First-principles data

* fcc Cu Σ5(310)[001] STGB (Mg on a host site at the boundary), one Mg atom per 0.20 nm² of boundary, pulled along its normal at 0 K with the lateral lattice held, 40-site bicrystal 3.6 Å across at its narrowest with boundaries 12 Å apart, strain counted from the clean bicrystal's length, tension positive: RPBE (remark: not fully relaxed) normal traction at 21% strain 8.7 GPa, normal traction at 24% strain 8.3 GPa, normal traction at 27% strain 8.6 GPa